DFT results

NiTa$_{7}$ [#139], on the lattice of V7Ni by PBEsol => calculated band gap 0.00 eV
wurtzite indium nitride, +3% shear strain between [11-20] and [1-100] by PBEsol => calculated band gap 0.00 eV [measured: unstrained InN (P63mc): band gap = 0.7 eV (300 K, direct)]